First-principles data

[VO(C4H4O6)(H2O)3](aq), distorted octahedral, doublet, ligand bound by 1 alcohol O and 1 carboxyl O, protonated at alcohol O and carboxyl O; ligand, in any protonation state: L-tartrate by B3LYP-D4/C-PCM with no outer waters -> bond length from V to the ligand's alcohol O 1.906 Å, bond length from V to the ligand's carboxyl O 1.970 Å, bond length from V to oxo 1.598 Å, shortest bond length from V to water 2.112 Å, longest bond length from V to water 2.331 Å